Calculated properties

monoclinic Ba2Ti3O8 (No. 12)
functional: HSE
average distance from Ba to its 3 nearest neighbors: 2.548 Å